First-principles data

1. tetragonal Na2Fe2OTe2 (space group I4/mmm), in the unit cell of Na2Fe2OSe2: PBEsol+DMFT largest long-lived d-shell local moment in the paramagnetic state 3.214 μB, maximum instantaneous local moment of a d shell 3.304 μB
2. trigonal InGeS3 (space group P-31m): rVV10 harmonic average of the effective mass of holes over crystal directions 1.113 mₑ, modulus of rigidity (Hill average) 16.99 GPa, polycrystalline Young's modulus (Hill) 43.80 GPa, c11 105.2 GPa, c12 34.79 GPa